According to r2SCAN meta-GGA, ZrTi2B6 [P6/mmm] has a calculated band gap of 0.00 eV.
According to HSE06 hybrid DFT, Zn2AuInSn2Te8 [P-4] has a calculated band gap of 0.93 eV.
According to r2SCAN meta-GGA, ScTi3Mo2C6 [R-3m] has a calculated band gap of 0.00 eV.
At the HSE06 hybrid DFT level, CsZnP [Cmce] shows a calculated band gap of 1.46 eV.
In experiments on Ge0.5Si0.5 (alloy, amorphous), the optical gap is 1.45 eV (film, hydrogenated a-Si,Ge:H, about 50 at.% Ge, glow discharge, Tauc plot). At the HSE06 hybrid DFT level, ordered Ge0.5Si0.5 [R-3m] shows a calculated band gap of 0.99 eV.
In the lab, Al2O3 (sapphire, R-3c) shows a band gap of 9.0 eV. According to HSE06 hybrid DFT, Al2O3 [Cm] has a calculated band gap of 5.62 eV.
At the HSE06 hybrid DFT level, Mg2Hf2(CN2)3N2 [R-3m] shows a calculated band gap of 3.76 eV.
According to HSE06 hybrid DFT, CdSnS [Pmn21] has a calculated band gap of 0.00 eV.
At the G0W0 with spin-orbit coupling level, Tl2ReTcS4 [P1] shows a calculated band gap of 1.51 eV.
According to HSE06 hybrid DFT, AuAlO2 [R-3m] has a calculated band gap of 1.83 eV.
According to HSE06 hybrid DFT, NaCaTiTaO6 [Pc] has a calculated band gap of 4.09 eV.
According to HSE06 hybrid DFT, OsW2Te4 [P-1] has a calculated band gap of 0.68 eV.
According to HSEsol, BaLaHfIrS6 [P21] has a calculated band gap of 1.64 eV.
According to an optimally tuned hybrid, Sc6Si10O29 [P-1] has a calculated band gap of 8.17 eV.
According to r2SCAN meta-GGA, PON [Pca21] has a calculated band gap of 5.09 eV.
At the r2SCAN meta-GGA level, Al4BCP [Imma] shows a calculated band gap of 0.09 eV.
At the HSE06 hybrid DFT level, Li2GaGeO3N [P21] shows a calculated band gap of 4.70 eV.
According to HSE06 hybrid DFT, ordered Sn0.5Ge0.5S [P21/m] has a calculated band gap of 1.47 eV.
At the HSE06 hybrid DFT level, Ag3NbSe4 [P-43m] shows a calculated band gap of 2.18 eV.
At the HSE06 hybrid DFT level, Mg2Ti2XeF14 [P-1] shows a calculated band gap of 4.90 eV.
At the TASK level, ordered Ge0.125Si0.875C [P-4m2] shows a calculated band gap of 1.96 eV.
Measurements on SiC (α, P63mc) find a band gap of 2.99 eV (300 K, indirect). At the r²SCANh level, SiC [Pa-3] shows a calculated band gap of 2.21 eV.
According to r²SCAN0, HgSi2O5 [P-1] has a calculated band gap of 6.31 eV.
At the r2SCAN meta-GGA level, RaSrGe [Pnma] shows a calculated band gap of 0.24 eV.